DFT results

| formula | case | functional | remark | QCC C_Q for Zn-67 [MHz] |
|---|---|---|---|---|
| amorphous InGaZnO$_4$ | Zn atom (bonded to 4 O; 1.98 Å from the defect) at an O vacancy (charge +2; the missing O was bonded to 1 Ga and 2 Zn; nearest metals Zn at 2.0 Å, Zn at 2.0 Å, Ga at 2.6 Å, Ga at 2.9 Å and In at 3.7 Å) | LAK on r2SCAN geometries | such values missed their lab check; a learned potential made the glass; includes a lasting rearrangement of the glass | 28.9 |